1. CsNO3 (space group P3_1): HSE06+D3 calculated E_g (direct) 5.60 eV